Task: estimate the r²SCAN+rVV10 result for AgHg2InSe4 in Cm, no. 8.
Answer: ΔEf -0.35 eV atom⁻¹

Q: What does HSE06 give for CdGaAlSnAs4 in I-4, no. 82?
A: The ΔEf is -0.34 eV atom⁻¹.

Task: estimate the r²SCAN result for NiZnSi in Pnma, no. 62.
Answer: ΔEf -0.28 eV atom⁻¹

Task: estimate the r²SCAN result for Y6Mg3O2N2H2Se6 in P-1, no. 2.
Answer: ΔEf -2.05 eV atom⁻¹

Q: What does GGA-PBEsol give for RbZn4SbTe3O16 in P2/m?
A: The ΔEf is -1.27 eV atom⁻¹.

Q: What does r²SCAN give for Mg6OsTe35O78 in P1, no. 1?
A: The ΔEf is -1.26 eV atom⁻¹.

Task: estimate the r²SCAN result for ZnBeS2 in Cm.
Answer: ΔEf -1.08 eV atom⁻¹

Task: estimate the r²SCAN result for Zr10Ga4Sn3N in P31m, no. 157 (no spin).
Answer: ΔEf -0.74 eV atom⁻¹

Q: What does r²SCAN give for Li2Mg3W5N10 in Cmcm?
A: The ΔEf is -0.98 eV atom⁻¹.

Task: estimate the HSE06 result for Ca3CdO4 in I4/mmm, no. 139.
Answer: ΔEf -2.52 eV atom⁻¹

Q: What does r²SCAN give for Bi12AlO20 in I23, no. 197?
A: The ΔEf is -1.40 eV atom⁻¹.

Task: estimate the r²SCAN result for Pt5Ge2 in C2/c, no. 15.
Answer: ΔEf -0.36 eV atom⁻¹

Task: estimate the r²SCAN result for LiZnBeAlS4 in P21, no. 4.
Answer: ΔEf -1.26 eV atom⁻¹

Task: estimate the r²SCAN result for ThN2 in C2/m, no. 12.
Answer: ΔEf -1.39 eV atom⁻¹

Task: estimate the r²SCAN result for NdTaO4 in C2/c.
Answer: ΔEf -3.50 eV atom⁻¹

Task: estimate the r²SCAN result for HfZr3Fe6Al2 in Cm, no. 8.
Answer: ΔEf -0.29 eV atom⁻¹

Q: What does r²SCAN give for Zr2NbVSi2 in P-4m2, no. 115?
A: The ΔEf is -0.80 eV atom⁻¹.

Task: estimate the r²SCAN result for LiTi4Ta14Re16Bi4 in P4/mmm.
Answer: ΔEf -0.44 eV atom⁻¹

Task: estimate the r²SCAN result for hexagonal ZrO in P-62m, no. 189.
Answer: ΔEf -2.92 eV atom⁻¹

Task: estimate the GGA-PBEsol result for LaNiC2 in Amm2, no. 38.
Answer: ΔEf -0.29 eV atom⁻¹

Q: What does vdW-DF-cx give for LiNdSi in P4/nmm, no. 129?
A: The ΔEf is -0.54 eV atom⁻¹.

Q: What does r²SCAN give for Ni3Al4O9 in C2/m, no. 12?
A: The ΔEf is -2.47 eV atom⁻¹.

Q: What does r²SCAN+rVV10 give for La6GeTe7 in P21, no. 4?
A: The ΔEf is -1.78 eV atom⁻¹.

Task: estimate the r²SCAN result for LiZr2TaC2S2 in P63mc (no spin).
Answer: ΔEf -1.31 eV atom⁻¹